La2YFe3Si6 (C2/m) by DFT (r2SCAN) -> a-axis length 6.779 angstrom, b 11.73 angstrom, cell parameter along the c axis 5.742 angstrom, density 5.558 g/cm^3, mean nearest-neighbor separation 2.506 angstrom, conventional unit cell angle β 113.1 °